Calculated properties

Calculations on Nb8Cu2AlIn [P422] with SCAN (remark: doubtful: it includes the strain energy of another functional's geometry) yield an energy of mixing from Nb4CuIn and Nb4CuAl in the I422 structure of -10.02 meV/atom.